First-principles data

BaPd4Bi2 (space group P42/mnm), neutral Pd-on-Ba antisite, 28-atom cell by HSE06 hybrid DFT => density of states within about 0.4 eV of the Fermi energy 0.444 states/eV per atom
Au<sub>6</sub>CuInSn<sub>8</sub> (space group P-3m1), substitutional Al on the Sn site (site 2 of 4), 1 out of 24 by BEEF-vdW (remark: doubtful) => density of states within about 0.4 eV of the Fermi energy 0.396 states/eV per atom